Computed values

Task: estimate the DFT-r2SCAN result for an O atom (bonded to 1 In and 3 Zn; 3.09 Å from the defect) at interstitial H (charge -1; as H on metal; nearest metals In at 1.9 Å, In at 1.9 Å, Ga at 3.2 Å, Ga at 3.2 Å and Zn at 3.3 Å) in amorphous InGaZnO4 of low density (4.75 g/cm³) (remark: such values missed their lab check; a learned potential made the glass; usually not the lowest form at this charge; includes a lasting rearrangement of the glass).
Answer: ¹⁷O QCC (C_Q) 2.87 MHz and EFG asymmetry parameter η 0.39